Calculated properties

With an optimally tuned hybrid with spin-orbit coupling, we obtain for ScH₂Br in P2₁/c, monoclinic a theoretical E_gap of 3.58 eV. With HSE06 hybrid DFT, we obtain for Ga₄Mg₅Li₂Te₁₂ in P1, triclinic a theoretical E_gap of 2.33 eV. Calculations on Mg₃TeO₆ (magnesium orthotellurate) in Ia3̄, cubic with HSE06 hybrid DFT yield a theoretical E_gap of 4.25 eV. Calculations on Mg₂Be₃(PO₄)₃(OH)·6H₂O in P6₃, hexagonal with HSE06 hybrid DFT yield a theoretical E_gap of 7.43 eV. Calculations on NaInH4 in Cmcm with HSE06 hybrid DFT yield a theoretical E_gap of 5.22 eV. Calculations on SnMgLa₂O₆ in P2₁/c, monoclinic with PBE0 yield a theoretical E_gap of 6.56 eV. With r2SCAN meta-GGA, we obtain for RhZrSi in Pnma, orthorhombic a theoretical E_gap of 0.00 eV. When it is measured, the band gap is 0 eV (Co2P type, a metal, no gap). Calculations on Bi3InS6 in R3m with r2SCAN+rVV10 yield a theoretical E_gap of 1.16 eV. With HSE06 hybrid DFT, we obtain for MgZnBe2Se3S in Pm a theoretical E_gap of 3.72 eV. Calculations on ThCr2Si2-type Co₂SmSi₂ with r2SCAN meta-GGA (remark: 4f levels left out) yield a theoretical E_gap of 0.00 eV. With r2SCAN meta-GGA, we obtain for Al₂Zn₂S₅ in P2₁, monoclinic a theoretical E_gap of 3.72 eV. Calculations on Li2CdAl4Te8 in C2 with HSE06 hybrid DFT yield a theoretical E_gap of 2.42 eV. Calculations on Li₂TeO₄ (lithium tellurate) in P2₁/c, monoclinic (no spin) with r2SCAN+rVV10 yield a theoretical E_gap of 2.78 eV. With HSE06 hybrid DFT, we obtain for Gd16AgCu15O48 in C2/m a theoretical E_gap of 1.53 eV. Calculations on Ba7SrPb6Ti2O24 in R3 with HSE06 hybrid DFT yield a theoretical E_gap of 1.91 eV. With HSEsol, we obtain for LuBaHO₂ in Imma, orthorhombic a theoretical E_gap of 4.00 eV. With HSE06 hybrid DFT, we obtain for BaCa4S5 in I4/mmm a theoretical E_gap of 3.15 eV. Calculations on LiBC (lithium borocarbide) in P6₃/mmc, hexagonal with DD-RSH-CAM yield a theoretical E_gap of 1.64 eV. Calculations on Zn₂La₅O₂ in Ima2, orthorhombic with r2SCAN+rVV10 yield a theoretical E_gap of 0.00 eV. Calculations on Cu5Al25TeS39 in P1 with HSE06 hybrid DFT yield a theoretical E_gap of 2.70 eV. With r2SCAN meta-GGA, we obtain for TlVO₃ (thallium(I) metavanadate) in P2₁/m, monoclinic a theoretical E_gap of 2.38 eV. Calculations on Nb₂Ti₂Mg₅C₃O₆ in P3̄m1, trigonal with r2SCANh yield a theoretical E_gap of 0.00 eV. Calculations on Th₂SrBaRb₂Cs₂O₈ in P2, monoclinic with HSE06 hybrid DFT yield a theoretical E_gap of 4.50 eV. Calculations on AlZn₂Cd₂LiS₆ in P1, triclinic with HSE06 hybrid DFT yield a theoretical E_gap of 3.42 eV. With HSE06 hybrid DFT, we obtain for HAsO3 in C2/c a theoretical E_gap of 5.10 eV. With HSE06 hybrid DFT, we obtain for Be₂ZnMgSe₄ in Pc, monoclinic a theoretical E_gap of 3.71 eV. Calculations on Cu2BeSiTe4 in I-42m with HSEsol yield a theoretical E_gap of 0.86 eV. Calculations on BiTa₆O₃₀As₅ in P1, triclinic with HSE06 hybrid DFT yield a theoretical E_gap of 3.11 eV. Calculations on AlInTlKTe₄ in P4/nbm, tetragonal with HSE06 hybrid DFT yield a theoretical E_gap of 1.40 eV. Calculations on ordered Mg₀.₅Zn₀.₅S in Pna2₁, orthorhombic with HSE06 hybrid DFT yield a theoretical E_gap of 3.97 eV. With HSE06 hybrid DFT, we obtain for Ga₁₈La₆Ca₅O₆SeS₃₆ in P1, triclinic a theoretical E_gap of 3.13 eV. Calculations on PdMgPr₂O₆ in P2₁/c, monoclinic with HSE06 hybrid DFT (remark: 4f levels left out) yield a theoretical E_gap of 3.42 eV.